DFT results

formula  symmetry  functional  result
Ac2Be2SiO7  P-421m  DFT (r2SCAN)  electron eff. mass (ab plane) 0.43 mₑ; electron effective mass along the c axis 0.50 mₑ
C12H28Br12Cu6N4Pb  No. 148  r²SCAN+rVV10  electron eff. mass (ab plane) 1.5 mₑ; electron effective mass along the c axis 0.88 mₑ
TlCdIrH6  No. 149  DFT (r2SCAN)  electron eff. mass (ab plane) 0.46 mₑ; electron effective mass along the c axis 0.44 mₑ
Ag3SbO4  No. 91  DFT (r2SCAN)  electron eff. mass (ab plane) 0.44 mₑ; electron effective mass along the c axis 0.33 mₑ
Ag(C6H4N2)2(NO3)  No. 5  r²SCAN+rVV10  effective electron mass at 23° to the ab-plane normal 1.9 mₑ; m_e* (15° from [10−1]) 2.3 mₑ; electron effective mass m_e* along the b direction 14 mₑ
DyTeI  No. 59  r²SCAN+rVV10  conduction-band effective mass along a 0.57 mₑ; electron effective mass m_e* along the b direction 0.63 mₑ; electron effective mass along the c axis 1.1 mₑ
EuAt2·2H2O  No. 15  DFT (r2SCAN)  electron effective mass along a direction 3° from [001] 0.21 mₑ; electron effective mass m_e* along the b direction 0.22 mₑ; effective electron mass at 3° to the a* axis 0.23 mₑ
PaSc3Tl3Se8  No. 166  r²SCAN+rVV10  electron eff. mass (ab plane) 2.5 mₑ; electron effective mass along the c axis 3.9 mₑ